First-principles data

GaRh₃O₆ in P2/m, No. 10 by HSE06 => calculated electronic band gap 0.00 eV
Lu₂WO₆ in P2₁2₁2₁, No. 19 by r2SCAN => W–O nearest-neighbor distance 1.84 angstrom, Lu–O nearest-neighbor distance 2.18 angstrom
PtInGa in P-62m, No. 189 by r2SCAN => Bader volume averaged over Pt sites 23.0 Å3, Bader volume averaged over In sites 17.0 Å3, Bader volume averaged over Ga sites 14.1 Å3
Co₄AuGa₅ in P4/mmm, No. 123 by r2SCAN => net magnetic moment μ 0.00 μ_B/atom
Sr2Au3Sn4Bi in P-4m2 by r2SCAN => energy width ΔE of the hyperbolic window 0.00 eV, average interband ε₂ between 800 and 2500 nm 37
Zr₄Ni₃Cu in Pmm2, No. 25 by r2SCAN => main component V_zz of the EFG tensor at Cu 5.09 ×10²¹ V/m², electric field gradient asymmetry η at the copper nucleus 0.10, Cu quadrupolar coupling constant C_Q (absolute value) 27.1 MHz, highest-frequency Cu NQR line 13.6 MHz
KMnInCl₄ in P2₁/m, No. 11 by r2SCAN+U+rVV10 => main component V_zz of the EFG tensor at K -1.16 ×10²¹ V/m², electric field gradient asymmetry η at the potassium nucleus 0.56, K quadrupolar coupling constant C_Q (absolute value) 1.69 MHz, highest-frequency K NQR line 0.887 MHz, main component V_zz of the EFG tensor at Mn 1.62 ×10²¹ V/m², electric field gradient asymmetry η at the manganese nucleus 0.82
CeW₂Si₂C in P4/mmm, No. 123 by r2SCAN => main component V_zz of the EFG tensor at W 39.3 ×10²¹ V/m², electric field gradient asymmetry η at the tungsten nucleus 0.78, main component V_zz of the EFG tensor at Si 1.31 ×10²¹ V/m², electric field gradient asymmetry η at the silicon nucleus 0.00, main component V_zz of the EFG tensor at C 2.51 ×10²¹ V/m², electric field gradient asymmetry η at the carbon nucleus 0.00